Simulation summary

When CoPt<sub>2</sub> in I4/mmm is calculated with PBEsol+DMFT, the maximum long-time d-shell magnetic moment in the paramagnetic phase is 1.439 μ_B and the maximum short-time (τ = 0) d-shell moment is 1.852 μ_B.